Simulation summary

[a transistor's simulation (drift-diffusion, with an input set by hand)] wurtzite gallium monoarsenide, carriers: electrons, level: amset-hse06, length: 16, thickness: 5, oxide: 1, gates: 2, supply: 0.7, off: -8, states mass: 0.28 (remark: with a chosen input): on-state drain current per unit width of the n-channel device = 1503 μA/μm, sub-threshold swing S of the n-type device = 68 mV per decade, n-MOSFET drain-induced barrier lowering = 46 mV/V